Within PBEsol, a Ta substitutional on Ti in hexagonal C40 titanium disilicide (16.7% Ta doping) is found to have a density of states within about 0.4 eV of the Fermi level of 0.366 states/eV per atom.
Within PET-OMAD-S (machine-learned potential), a neutral Sb vacancy in LaYSbTe (R3m) (28-atom cell, from the pure elements) is found to have a formation energy of 2.89 eV.